organosilicate glass (SiCOH) with CH3/Si = 1/3 (Si30C10O55H30 model), reaction Si-O + H2 → Si-H + H-O of one molecule with one Si-O bond, at a typical Si–O–Si linkage of 164°, breaking bond 1.6 Å, target Si bonded to 4 O, leaving O to 2 Si by r2SCAN on r2SCAN+rVV10 geometries (remark: barely checked against measurements; the glass is a bond-switching model; probably about 0.2 eV too low, to judge by coupled cluster on molecules) -> ΔE‡ (relative to the separated gas molecule and glass) 2.78 eV, E_act with respect to the molecule's most favorable state next to the bond 2.76 eV